Computed values

[r²SCAN] Pb at the Σ9 (114)[1-10] symmetric tilt grain boundary in bcc Mo, substituting for Mo 1.9 Å from the boundary plane, one solute atom per 0.84 nm² (remark: this method missed its lab check): segregation energy from a substitutional site in bulk Mo (negative if bound) = -0.96 eV